Calculated properties

DFT-r2SCAN run on Nb4AuAlC2 (space group P-6m2), (11-20) surface, 4.7 Å film finished: density of states within about 0.2 eV of the Fermi energy = 0.488 states/eV per atom
rev-vdW-DF2 run on Y5Ir4In (space group P4/mmm) (remark: doubtful) finished: density of states within about 0.2 eV of the Fermi energy = 0.468 states/eV per atom
r²SCAN+SOC run on TiNbAu (space group P4/nmm) finished: density of states within about 0.2 eV of the Fermi energy = 0.881 states/eV per atom
vdW-DF-C09 run on NiAu2In, (100)-oriented slab, t_film ≈ 8 Å, surface ∥ parent {110}_tet (remark: doubtful) finished: density of states within about 0.2 eV of the Fermi energy = 0.560 states/eV per atom
DFT-PBEsol run on Ca2Ni (space group Cmcm), (001) surface, d_slab = 7.9 Å finished: density of states within about 0.2 eV of the Fermi energy = 0.852 states/eV per atom
r²SCAN+SOC run on HfTa2NbN4 (space group P3m1), (11-20) surface, 4.5 Å film finished: density of states within about 0.2 eV of the Fermi energy = 0.533 states/eV per atom
HSE12s run on Ti2ZnAl3 (space group Cmmm) finished: density of states within about 0.2 eV of the Fermi energy = 0.329 states/eV per atom
BEEF-vdW run on ordered IrIn0.2Ga0.8 (space group P4/mmm), (101) surface, d_slab = 11.8 Å (remark: doubtful) finished: density of states within about 0.2 eV of the Fermi energy = 0.428 states/eV per atom
DFT-HSE06 run on SrRhSn (space group P4/nmm) finished: density of states within about 0.2 eV of the Fermi energy = 0.499 states/eV per atom
MS-PBEl run on VMo6 (space group R-3m), (10-11) surface, 11.2 Å film finished: density of states within about 0.2 eV of the Fermi energy = 0.637 states/eV per atom
HISS run on TiSe (space group P-6m2), (11-20) surface, 10.1 Å film finished: density of states within about 0.2 eV of the Fermi energy = 0.180 states/eV per atom
optPBE-vdW run on Pd3Ag2Sn (space group P2/m), (001) surface, d_slab = 20.8 Å finished: density of states within about 0.2 eV of the Fermi energy = 0.339 states/eV per atom
DFT (LDA) run on InVCGe (space group R3m), sheet, 4 layers finished: density of states within about 0.2 eV of the Fermi energy = 0.365 states/eV per atom
DFT (LDA) run on CaBi (space group P4/mmm), (110) surface, 5.2 Å film finished: density of states within about 0.2 eV of the Fermi energy = 1.170 states/eV per atom
DFT-r2SCAN run on Ba3Pd2Zn4 (space group C2/m), (001) surface, d_slab = 8.8 Å (remark: doubtful) finished: density of states within about 0.2 eV of the Fermi energy = 0.706 states/eV per atom
DFT (LDA) run on TaPt2Si3, (010)-oriented slab, approximately 9 Å thick, indexed in the ordered unit cell, with V on the outermost Ta sites finished: density of states within about 0.2 eV of the Fermi energy = 0.541 states/eV per atom